{"formula": "bare NiSi(010), in the setting Pnma, whose b is the shortest axis", "case": "surface Ni atom (bonded to 5 Si, and to Al of the adsorbate; 0.1 Å below the adsorbate-free surface's top heavy atom) beside intact adsorbed AlEt3, coverage 0.89 per nm²", "xc": "RPBE ΔSCF on r²SCAN+rVV10 geometries", "remark": "its lab check passed, but had no case like this; the thin slab distorts; the surface is metastable, as it has a lower form; at best metastable, as a reacted form is lower", "Ni 2p3/2 BE shift from the substrate signal [eV]": -0.54}